First-principles data

Task: estimate the DFT (PBEsol) result for Cu₂NiZn in #123.
Answer: resistivity at 300 K of a square wire 8 nm wide 15.0 μΩ cm

Q: What does DFT (PBEsol) give for AlYZn in #164?
A: The resistivity at 300 K of a square wire 8 nm wide is 49.1 μΩ cm.

Q: What does DFT (PBEsol) give for gamma-TiAl in P4/mmm?
A: The resistivity at 300 K of a square wire 8 nm wide is 24.3 μΩ cm.

Q: What does DFT (PBEsol) give for Ge₂LaRh₂ in #139?
A: The resistivity at 300 K of a square wire 8 nm wide is 22.7 μΩ cm.